Calculated properties

r²SCAN gives the P self-interstitial (P_i) in InP (charge -1, C2 symmetry, atom: the defect's P, with 1 P and 2 In as neighbours) (remark: may depend on the cell's size and k-points) an on-site IFC along the stiffest principal axis (rest of the lattice fixed) of 16.5 eV/Å², an on-site force constant along the intermediate principal axis (all other atoms fixed) of 10.5 eV/Å² and an on-site force constant along the softest direction (all other atoms fixed) of 5.36 eV/Å². r²SCAN predicts that B replacing Si neighboring O at an interstitial site (B_Si–O_i) in 4H-SiC (4H polytype, charge 0, C1 but nearly Cs symmetry, atom: the defect's B, with 1 O and 2 C as neighbours) has an on-site IFC along the stiffest principal axis (rest of the lattice fixed) of 41.1 eV/Å², an on-site force constant along the intermediate principal axis (all other atoms fixed) of 28.4 eV/Å² and an on-site force constant along the softest direction (all other atoms fixed) of 13.2 eV/Å².